compound; system; method; remark; result
substitutional Zn on an Hf site near the amorphous HfO₂/amorphous In₃GaZn₂O₈ interface; 0.9 Å into the amorphous HfO2 from interface 2, at a site bonded to 8 O; HISS; "one site in one model; includes a wider rearrangement of the stack; involves a charge at which the stack's own anions bond to each other; the same calculation in HSE06 missed its lab check"; "U_eff = E(q+1) + E(q−1) − 2E(q) at q = 0 1.18 eV; U_eff = E(q+1) + E(q−1) − 2E(q) at q = -1 -0.48 eV"
In vacancy near the interface of Al₂O₃ on cation-terminated In₀.₅Ga₀.₅As(001); 9.3 Å into the In0.5Ga0.5As from interface 2, the lower cation-terminated (001) face of In0.5Ga0.5As against Al2O3, at a site bonded to 4 As; TASK; "one site in one model; the same calculation in HSE06 missed its lab check"; U_eff = E(q+1) + E(q−1) − 2E(q) at q = -2 0.31 eV
Ga vacancy near the pseudomorphic Al₀.₅Ga₀.₅N/GaN(0001) interface; 6.2 Å into the GaN from interface 1, the Ga face, (0001), of GaN against Al0.5Ga0.5N, at a site bonded to 4 N; HSE; "one site in one model; the defect moves or rebonds away from this site; this method missed its lab check"; U_eff = E(q+1) + E(q−1) − 2E(q) at q = +3 0.74 eV
a Si vacancy near the interface of SiO2 on the polar faces of 4H-SiC (model 4); 1.3 Å into the 4H-SiC from interface 2, the C face, (000-1), of 4H-SiC against SiO2, at a site bonded to 4 C; r²SCAN; "one site in one model; the defect moves or rebonds away from this site; includes a wider rearrangement of the stack; its rebonding leaves an atom further out short of a bond; not converged with the cell's size; the same calculation in HSE06 missed its lab check"; "U_eff = E(q+1) + E(q−1) − 2E(q) at q = +1 1.43 eV; U_eff = E(q+1) + E(q−1) − 2E(q) at q = 0 -0.33 eV"